DFT results

Task: estimate the r2SCAN+U result for BeZnCu₃O₅ (Cm, monoclinic).
Answer: cell volume per atom 10.0 Å³ per atom

Task: estimate the r2SCAN meta-GGA result for LiRb₇Ge₆Si₂ (Pa-3, cubic).
Answer: cell volume per atom 34.7 Å³ per atom